Calculations on the reaction O-H* + HfCp(NMe2)3 → O-Hf(C5H5)(NMe2)2* + HNMe2 (HfCp(NMe2)3 = (cyclopentadienyl)tris(dimethylamido)hafnium) at a full inhibitor layer of butanoic acid (bound by nPrCOOH + OH* → C4H7O2* + H2O; 3.4 per nm²), less one molecule per cell, on amorphous SiO2 surface with an OH density of 4.1 nm⁻² (1.45 nm² supercell) with rev-vdW-DF2//r2SCAN+rVV10 (remark: not checked against measurements; from a constrained structure, not a true saddle; one patch of a glass that a learned potential made; the slab has a lower form) yield a transition-state energy relative to the separated reactants of -1.35 eV and a ΔE‡ shift of the TS level by the inhibitor (inhibited − uninhibited, best site on each) of 0.11 eV. Calculations on the reaction [C6H15O3Si]* + Hf(NEtMe)4 → NEtMe* + [C6H15O3Si]Hf(NEtMe)3* (Hf(NEtMe)4 = tetrakis(ethylmethylamido)hafnium) at a full inhibitor layer of trimethoxy(propyl)silane (bound by Si(nPr)(OMe)3 → SiC6H15O3* + ½ H2; 1.9 per nm²) on clean Ru(0001) surface (1.57 nm² supercell) with optB88-vdW//r2SCAN+rVV10 (remark: not checked against measurements) yield a transition-state energy relative to the separated reactants of 1.68 eV, an E_TS − E_IS, with the adsorbed state as initial state (IS) of 2.84 eV and a ΔE_r for forming the adsorbed products from the non-interacting reactants of -0.23 eV. With HSE06-D3(BJ)//r2SCAN+rVV10, we obtain for the reaction N-H* + MoCl5 → N-MoCl4* + HCl at a full inhibitor layer of dichlorodimethylsilane (bound by SiMe2Cl2 + H* → SiC2H6Cl* + HCl; 2.6 per nm²) on NH2/NH-terminated amorphous Si3N4 (4.3 NH2/nm², 4.3 NH/nm²) (1.16 nm² supercell) (remark: not checked against measurements; from a constrained structure, not a true saddle; its edge-sharing tetrahedra may be unusually reactive; one patch of a glass that a learned potential made; the slab has a lower form) a transition-state energy relative to the separated reactants of -0.10 eV and a ΔE‡ shift of the TS level by the inhibitor (inhibited − uninhibited, best site on each) of 1.17 eV. With optB88-vdW//r2SCAN+rVV10, we obtain for the reaction C6H6N* + H2 → aniline + H* at a full inhibitor layer of aniline (bound by aniline → C6H6N* + ½ H2; 2.0 per nm²) on clean W(110) surface (1.48 nm² supercell) (remark: r2SCAN+rVV10 missed its lab check on layers' densities and losses; a barrierless path may exist; the saddle covers only part of the step) a transition-state energy relative to the separated reactants of 0.05 eV and a highest barrier measured from an on-path minimum of 1.19 eV. With rev-vdW-DF2 on r2SCAN+rVV10 geometries, we obtain for the reaction Hf-O + NH3 → Hf-NH2 + H-O of one molecule with one Hf-O bond in glassy HfO2 (single site chosen for a low-energy TS and product: bond length 1.92 Å, Hf under attack bound to 7 O, departing O bound to 2 Hf with a bond angle of 113°) (remark: barely checked against measurements; a learned potential made the glass; other bonds change too; probably about 0.2 eV too low, to judge by coupled cluster on molecules; the search is unsure in glasses with a metal; the attacked bond doesn't fully break) a transition state energy E_TS (referenced to the free gas and pristine glass) of 0.26 eV.